Computed values

Sc2SiSe [Cmcm, no. 63]
functional: r²SCAN+rVV10
net spin moment: 0.00 μB/atom

Fe5Si3 [P6_3/mcm, no. 193]
functional: DFT (r2SCAN)
E_form: -0.24 eV atom⁻¹
observed: formation enthalpy -244.8 kJ/mol

Sn5Se6(100) [C2/m, no. 12]
functional: r²SCAN+rVV10
specific surface energy: 0.34 J/m2

CuZnTe2(114) [I-42d, no. 122]
functional: r²SCAN+rVV10
specific surface energy: 0.55 J/m2

Ga4SnS7 [Pmn2_1, no. 31]
functional: DFT (r2SCAN)
ρ_calc: 3.58 g/cm³
energy relative to the most stable decomposition products: 47 meV atom⁻¹
atomization energy per atom: 3.67 eV atom⁻¹
observed: Ga4SnS7 (monoclinic, Pc): density 3.757 g/cm³ (calculated from X-ray cell)

Mg2Cd2TeSe3 [C2]
functional: DFT (r2SCAN)
net spin moment: 0.00 μB/atom

Al5TaN6 [C2/m, no. 12]
functional: DFT (r2SCAN)
G: 150 GPa
Young's modulus E: 379 GPa

K2NiF4-type potassium tetrafluorocobaltate(II) [I4/mmm, no. 139]
functional: hybrid DFT (HSE06)
computed energy band gap: 5.05 eV

MnNi3 [I4/mmm, no. 139]
functional: DFT (r2SCAN)
bulk elastic modulus: 190 GPa

TaCoNi2 [Amm2, no. 38]
functional: DFT (r2SCAN)
net spin moment: 0.00 μB/atom

Cd2OS [I-42d, no. 122]
functional: hybrid DFT (HSE06)
net spin moment: 0.00 μB/atom

Mg2TeO5 [C2/c, no. 15]
functional: AFQMC on the volume (with the RPA's size correction)
B0 (AFQMC): 140 GPa
V0 (AFQMC): 11.05 Å^3/atom
relative AFQMC correction to the equilibrium volume: -0.3 %